Ta3Cd (P4/nmm) by r²SCAN => total magnetic moment per atom 0.00 μ_B/atom
LiAlGe2P4 (Pc) by r²SCAN => total magnetic moment per atom 0.00 μ_B/atom
triclinic Sr₁₆Ag₂Zr₃Ti₁₁O₄₈ (P1) by r2SCANh => total magnetic moment per atom 0.00 μ_B/atom
monoclinic GdCuCd₇Zn₇Te₈Se₈ (Cm) by r2SCAN+rVV10 (remark: the magnetic order is undecided) => total magnetic moment per atom 0.22 μ_B/atom
rhombohedral Zn₃BeTe₄ (R3m) by r2SCAN+rVV10 => total magnetic moment per atom 0.00 μ_B/atom
rhombohedral Cs₁₂O₃Te₂ (R3̄m) by r2SCAN+rVV10 => total magnetic moment per atom 0.00 μ_B/atom
monoclinic ZrSi₃S₈ (P2₁) by r2SCAN+rVV10 => total magnetic moment per atom 0.00 μ_B/atom
monoclinic Os₂Si₂TeSe (P2₁) by GGA-PBEsol => total magnetic moment per atom 0.00 μ_B/atom
cubic MgCd₃S₄ (P4̄3m) by r2SCAN+rVV10 => total magnetic moment per atom 0.00 μ_B/atom
LiPrCo26Ni14Al4B12 (R3m) by r²SCAN (remark: 4f moments left out) => total magnetic moment per atom 0.68 μ_B/atom
AuAl3As2Te2 (P-4m2) by r2SCAN+rVV10 => total magnetic moment per atom 0.00 μ_B/atom
LiAc2CuO2Se2 (P-4m2) by r²SCAN => total magnetic moment per atom 0.00 μ_B/atom
rhombohedral Mg₂TiB₄F (R3̄m) by r²SCAN => total magnetic moment per atom 0.00 μ_B/atom
Zn4In8Se15S (P1) by r²SCAN => total magnetic moment per atom 0.00 μ_B/atom
CaSc2O4 (Cmcm) by r²SCAN => total magnetic moment per atom 0.00 μ_B/atom
In8AlAs9 (I-4m2) by r2SCAN+rVV10 => total magnetic moment per atom 0.00 μ_B/atom